We ran PBEsol on trigonal Sc₂Ti₃N₄ (P-3m1, no. 164) ((0001) biaxial strain, ε = +2%) and found that its electronic density of states near the Fermi level (within about 0.2 eV) is 0.474 states/eV per atom, its energy relative to the unstrained structure is 12.52 meV per atom and its average in-plane stress (σ_xx + σ_yy)/2 (tensile > 0) is 9.197 GPa.
We ran r²SCAN on Ru3AgCo3 (R3m) and found that its electronic density of states near the Fermi level (within about 0.2 eV) is 0.946 states/eV per atom, its DOS spin polarization near E_F is 1.77 % and its maximum atom-resolved spin moment is 2.074 μ_B.